DFT results

| Compound | Case | Theory | Remark | Result |
|---|---|---|---|---|
| pristine (100) surface of TiN | reaction MoCl5 → MoCl4* + Cl* at a full inhibitor layer of isopropanol (bound by iPrOH → C3H7O* + ½ H2; 5.0 per nm²), supercell area 1.78 nm², p_gas = 10 Pa | transition-state theory on r2SCAN+rVV10 | not checked against measurements; each molecule is taken to wait as the bound ion; from a constrained structure, not a true saddle; the adsorbed precursor is ionized, so this holds only at about one per cell; with estimated vibrations | Arrhenius activation energy of the reaction from the adsorbed state (400 °C) 0.17 eV; log10 of the prefactor of the reaction from the adsorbed state in s⁻¹ (400 °C) 10.8; log10 of the rate constant of the reaction from the adsorbed state in s⁻¹ (400 °C) 9.5; log10 of the forward rate per site in s⁻¹, ignoring the reverse reaction (400 °C) 4.1 |
| pristine W(110) | reaction Mo(MeCp)(CO)2(NO) → O* + C8H7MoNO2* (Mo(MeCp)(CO)2(NO) = dicarbonyl(methylcyclopentadienyl)(nitrosyl)molybdenum) at a full inhibitor layer of aniline (bound by aniline → C6H6N* + ½ H2; 2.7 per nm²), less one molecule per cell,, supercell area 1.48 nm², p_gas = 10 Pa | transition-state theory on optB88-vdW//r2SCAN+rVV10 | not checked against measurements; an upper limit; with estimated vibrations | log10 of the net rate per site in s⁻¹, ignoring competing reactions (150 °C) 4.2; log10 of the net rate per site in s⁻¹, ignoring competing reactions (250 °C) 4.2; log10 of the net rate per site in s⁻¹, ignoring competing reactions (350 °C) 4.1 |
| pristine Cu(111) | reaction Ru(PhEt)(Et-chd) → Ru(PhEt)* + Et-chd* (Ru(PhEt)(Et-chd) = (1-ethyl-1,4-cyclohexadiene)(ethylbenzene)ruthenium) at a full inhibitor layer of aniline (bound by aniline → C6H6N* + ½ H2; 5.4 per nm²), less one molecule per cell,, 1.48 nm² surface unit cell | rev-vdW-DF2//r2SCAN+rVV10 | not checked against measurements; a surface atom is drawn up, over an unknown barrier; from a constrained structure, not a true saddle; the inhibitors move aside, over an unknown barrier | transition-state energy (relative to the separated reactants) 2.77 eV; activation barrier (from the adsorbed state) 3.38 eV; shift of the transition-state energy by the inhibitor (inhibited less uninhibited surface, each at its best site) 2.55 eV |
| amorphous HfO2 with 6.7 OH per nm² | reaction O-H* + LaCp3 → O-La(C5H5)2* + CpH (LaCp3 = tris(cyclopentadienyl)lanthanum) at a full inhibitor layer of aniline (bound by aniline + OH* → C6H6N* + H2O; 4.2 per nm²), 1.19 nm² cell | r2SCAN+rVV10 | a surface atom is drawn up, over an unknown barrier; an unconfirmed saddle; one patch of a glass that a learned potential made | Bader charge of the reacting O atom at the transition state -1.24 e; Bader charge of the reacting H atom at the transition state 0.37 e; Bader charge of the reacting La atom at the transition state 1.93 e; Bader charge of the reacting C atom at the transition state -0.23 e |
| α-cristobalite SiO2(101) with 4.9 NH2 per nm² | bis(cyclopentadienyl)ruthenium adsorbed, 1.63 nm² cell | r2SCAN+rVV10 | not checked against measurements; the slab has a lower form; the surface is metastable, as it has a lower form | molecular adsorption energy (negative if bound) -0.81 eV |
| pristine Ru(0001) | reaction HfCl4 → HfCl3* + Cl* at a full inhibitor layer of isopropanol (bound by iPrOH → C3H7O* + ½ H2; 3.8 per nm²), supercell area 1.57 nm², p_gas = 10 Pa | transition-state theory on optB88-vdW//r2SCAN+rVV10 | not checked against measurements; from a constrained structure, not a true saddle; the inhibitors move aside, over an unknown barrier; the top may be a constrained point on the way into the layer; with estimated vibrations | Arrhenius activation energy of the reaction from the adsorbed state (250 °C) 0.38 eV; log10 of the reverse rate constant in s⁻¹ (250 °C) 0.3 |